r²SCAN gives the (11-20) rhombohedral ordered Ba0.5Sr0.5Cl2 surface (R-3m) (7.5 Å thick film) an electron affinity of 1.02 eV.
DFT-LDA predicts that the (001) monoclinic Pb7Se6Te surface (C2/m) (9.6 Å thick film) has an electron affinity of 3.80 eV.
rVV10 predicts that an atomically thin sheet of monoclinic Nb2Sn3S7Se3 (Cm) (number of layers: 1) has an electron affinity of 5.60 eV.
rev-vdW-DF2 predicts that the (001) monazite-type PbSeO4 surface (10.5 Å thick film) has an electron affinity of 4.15 eV.
r²SCAN predicts that the (11-20) hexagonal LiBC surface (P63/mmc) (6.9 Å thick film) has an electron affinity of 3.22 eV.
r2SCAN+D4 gives the (100) tetragonal InAl2P2As surface (I-4m2) (8.0 Å thick film) an electron affinity of 4.08 eV.
r²SCAN gives the (001) cubic SrPo surface (Fm-3m) (10.1 Å thick film) an electron affinity of 2.34 eV.
r²SCAN gives the (11-20) rhombohedral ZnGa4As4S surface (R3m) (6.0 Å thick film) an electron affinity of 4.66 eV.
HSE predicts that the (11-20) rhombohedral BiInF6 surface (R-3) (11.7 Å thick film) has an electron affinity of 3.85 eV.
GGA-PBEsol gives the (100) orthorhombic perovskite NdScO3 surface (5.7 Å thick film) (remark: doubtful: the run may have ended in a false, metastable or unconverged electronic or spin state) an electron affinity of 3.47 eV.
DFT-LDA predicts that the (100) surface of K2S3 (Cmc21) (3.6 Å film) has an electron affinity of 2.89 eV.
r²SCAN gives the (001) orthorhombic YWN3 surface (Cmcm) (6.0 Å thick film) an electron affinity of 4.05 eV.
DFT-LDA gives an atomically thin sheet of trigonal HfSn2S6 (P-31m) (number of layers: 1) an electron affinity of 6.08 eV.
HSE gives a neutral Pt vacancy in a sheet of Pt3NiO8 (36-atom cell) (remark: doubtful) an electron affinity of 7.18 eV.
GGA-PBEsol predicts that the (001) monoclinic KGaSe2 surface (C2/c) (16.1 Å thick film) has an electron affinity of 2.95 eV.
HSE12s gives the (100) tetragonal CaMgGe surface (P4/nmm) (13.1 Å thick film) an electron affinity of 2.99 eV.